Calculated properties

At the r2SCAN+rVV10//rev-vdW-DF2 level, the reaction C2H6* → 2 CH3* on Al/Ir-terminated IrAl(110) (remark: the same calculation in rev-vdW-DF2 missed its lab check) shows an energy barrier for the surface reaction from the adsorbed initial state of 2.89 eV and a TS energy vs. gas-phase reactant of 2.63 eV.